{"compound": "Sc2C", "space_group": "R-3m", "system": "neutral missing C atom, 36-atom cell, Sc-rich", "method": "PBEsol", "E_f [eV]": 0.02}
{"compound": "Zr2MnPt9", "space_group": "P4/mmm", "system": "neutral C at an interstitial site, 24-atom cell, from the pure elements", "method": "PBEsol", "E_f [eV]": 2.85}
{"compound": "CaLa4Te5", "space_group": "I4/mmm", "system": "neutral La-on-Te antisite defect (next to 4 Ca and 2 La), 50-atom cell, from the pure elements", "method": "SevenNet-0 (machine-learned potential)", "E_f [eV]": 5.14}
{"compound": "Mg3Rh2PdIn3", "space_group": "P-62m", "system": "neutral In vacancy, 27-atom cell, from the pure elements", "method": "LDA", "remark": "doubtful: it includes the strain energy of another functional's geometry", "E_f [eV]": 2.21}